{"compound": "ScRhIrSn", "space_group": "I-4m2, no. 119", "method": "r²SCAN", "CIE L*": 74, "CIELAB a*": 4, "CIE 1976 b* coordinate": 2, "CIELAB chroma C*": 4}